With SCAN, we obtain for Zr2Ti3RuN6 (C2/m) (remark: doubtful: it includes the strain energy of another functional's geometry) a formation energy of -1.53 eV per atom.
With rMS-RPBEl, we obtain for Cu2InSn (Pmmn) (remark: doubtful: it includes the strain energy of another functional's geometry) a formation energy of -0.02 eV per atom.
With SevenNet-0 (machine-learned potential), we obtain for MgZn3O4 (Pmmm) a formation energy of -1.69 eV per atom.
Calculations on CaLaAlS4 (P21/m) with r2SCAN yield a formation energy of -2.03 eV per atom.
Calculations on La2SnGe2 (P4/mbm) with PBEsol yield a formation energy of -0.85 eV per atom.
Calculations on KZnP (P-6m2) with PET-OMat-S (machine-learned potential) yield a formation energy of -0.46 eV per atom.
With SevenNet-l3i5+D3(BJ) (machine-learned potential), we obtain for Sb2SnTeSe4 (P1) a formation energy of -0.14 eV per atom.
Calculations on Cs6Ag3AuI2 (C2) with PBEsol yield a formation energy of -0.45 eV per atom.